Simulation summary

CrV2W (space group Immm)
functional: r2SCAN meta-GGA
unscreened plasma energy of free electrons: 6.44 eV
least unscreened plasma energy over polarisations: 5.86 eV
lowest plasmon: 12.30 eV
sunlight absorbed by an opaque piece: 35 %
daylight through a 10 nm film: 15 %
width of hyperbolic range: 0.00 eV

Hf2Ir3Rh3 (space group Pmmm)
functional: r2SCAN meta-GGA
unscreened plasma energy of free electrons: 5.81 eV
least unscreened plasma energy over polarisations: 5.64 eV
plasmonic quality −ε1/ε2 at 633 nm: 0.16
sunlight absorbed by an opaque piece: 38 %
daylight through a 10 nm film: 26 %
width of hyperbolic range: 0.00 eV

Pt2SnTl (space group Pmmn)
functional: r2SCAN meta-GGA
unscreened plasma energy of free electrons: 6.36 eV
least unscreened plasma energy over polarisations: 4.93 eV
lowest plasmon: 11.69 eV
plasmonic quality −ε1/ε2 at 633 nm: 0.37
sunlight absorbed by an opaque piece: 34 %
daylight through a 10 nm film: 30 %

AlIrNiTa (space group F-43m)
functional: r2SCAN meta-GGA
unscreened plasma energy of free electrons: 2.86 eV
lowest plasmon: 19.20 eV
sunlight absorbed by an opaque piece: 52 %
daylight through a 10 nm film: 22 %
mean interband ε2 from 800 to 2500 nm: 15

Ge2PtTm (space group Immm)
functional: r2SCAN meta-GGA
unscreened plasma energy of free electrons: 3.47 eV
least unscreened plasma energy over polarisations: 2.41 eV
lowest plasmon: 16.95 eV
sunlight absorbed by an opaque piece: 49 %
daylight through a 10 nm film: 24 %
width of hyperbolic range: 0.00 eV

tetragonal Pt2Si
functional: r2SCAN meta-GGA
unscreened plasma energy of free electrons: 7.42 eV
least unscreened plasma energy over polarisations: 6.19 eV
lowest plasmon: 22.34 eV
plasmonic quality −ε1/ε2 at 633 nm: 0.36
sunlight absorbed by an opaque piece: 33 %
daylight through a 10 nm film: 27 %

Ag2Au8Cu (space group C2/m)
functional: r2SCAN meta-GGA
unscreened plasma energy of free electrons: 7.87 eV
least unscreened plasma energy over polarisations: 7.62 eV
plasmonic quality −ε1/ε2 at 633 nm: 3.4
sunlight absorbed by an opaque piece: 20 %
daylight through a 10 nm film: 54 %
width of hyperbolic range: 0.00 eV

CuGeSe3 (space group P21/m)
functional: r²SCAN+rVV10
unscreened plasma energy of free electrons: 2.95 eV
least unscreened plasma energy over polarisations: 0.34 eV
lowest plasmon: 1.12 eV
interband onset: 1.08 eV
width of clear window above plasmon: 0.00 eV
sunlight absorbed by an opaque piece: 66 %

ScMgAgGa (space group F-43m)
functional: r2SCAN meta-GGA
unscreened plasma energy of free electrons: 5.27 eV
lowest plasmon: 12.68 eV
plasmonic quality −ε1/ε2 at 633 nm: 0.09
sunlight absorbed by an opaque piece: 42 %
daylight through a 10 nm film: 33 %
mean interband ε2 from 800 to 2500 nm: 25

Ca2Ge3NbPt4 (space group P-4m2)
functional: r2SCAN meta-GGA
unscreened plasma energy of free electrons: 2.44 eV
least unscreened plasma energy over polarisations: 2.16 eV
lowest plasmon: 15.27 eV
sunlight absorbed by an opaque piece: 49 %
daylight through a 10 nm film: 26 %
width of hyperbolic range: 0.00 eV

BPd6SiSr2 (space group R-3m)
functional: r2SCAN meta-GGA
unscreened plasma energy of free electrons: 3.33 eV
least unscreened plasma energy over polarisations: 3.15 eV
lowest plasmon: 11.32 eV
sunlight absorbed by an opaque piece: 44 %
daylight through a 10 nm film: 29 %
width of hyperbolic range: 0.00 eV

Al2Ir2MnTi2Zn (space group P-4m2)
functional: r2SCAN meta-GGA
unscreened plasma energy of free electrons: 2.90 eV
least unscreened plasma energy over polarisations: 2.40 eV
lowest plasmon: 18.87 eV
sunlight absorbed by an opaque piece: 49 %
daylight through a 10 nm film: 15 %
width of hyperbolic range: 0.00 eV

In2La3Mg7 (space group R-3m)
functional: r2SCAN meta-GGA
unscreened plasma energy of free electrons: 3.02 eV
least unscreened plasma energy over polarisations: 2.92 eV
lowest plasmon: 10.79 eV
plasmonic quality −ε1/ε2 at 633 nm: 0.64
sunlight absorbed by an opaque piece: 34 %
daylight through a 10 nm film: 25 %

Ca3ZrNb2N6 (space group C2/m)
functional: r2SCAN meta-GGA
unscreened plasma energy of free electrons: 4.16 eV
least unscreened plasma energy over polarisations: 3.55 eV
lowest plasmon: 13.77 eV
sunlight absorbed by an opaque piece: 59 %
daylight through a 10 nm film: 70 %
width of hyperbolic range: 0.00 eV

HfSc3Si8 (space group Pmm2)
functional: r2SCAN meta-GGA
unscreened plasma energy of free electrons: 4.58 eV
least unscreened plasma energy over polarisations: 2.67 eV
lowest plasmon: 17.57 eV
sunlight absorbed by an opaque piece: 42 %
daylight through a 10 nm film: 22 %
width of hyperbolic range: 0.00 eV

Cu4Mg8Y (space group I4/mmm)
functional: r2SCAN meta-GGA
unscreened plasma energy of free electrons: 4.62 eV
least unscreened plasma energy over polarisations: 4.48 eV
lowest plasmon: 11.72 eV
plasmonic quality −ε1/ε2 at 633 nm: 0.61
sunlight absorbed by an opaque piece: 26 %
daylight through a 10 nm film: 27 %